Simulation summary

r2SCAN, with independent particles run on HfCoAl2 (space group Cmcm) finished: thin-film extinction coefficient (k) at λ = 248 nm = 2.18, index of refraction of the film at 248 nm = 2.27